1. tetragonal Pb4ZnTeSe4 (#87): TM (remark: doubtful: it includes the strain energy of another functional's geometry) heat of formation -0.44 eV atom⁻¹
2. rhombohedral MgPb2Sn2Se5 (#160): r2SCAN+rVV10+SOC heat of formation -0.66 eV atom⁻¹